First-principles data

crystal  case  method  remark  TS energy relative to separated reactants [eV]  Ea from the adsorbed state [eV]
bare tungsten(110)  reaction [C4H7O]* + Hf(OtBu)4 → OtBu* + [C4H7O]Hf(OtBu)3* (Hf(OtBu)4 = tetrakis(tert-butoxo)hafnium) at a full inhibitor layer of butanal (bound by butanal → C4H7O* + ½ H2; 4.0 per nm²), simulation cell cross-section 1.48 nm²  rev-vdW-DF2//r2SCAN+rVV10  not checked against measurements; from a constrained structure, not a true saddle  4.44  5.04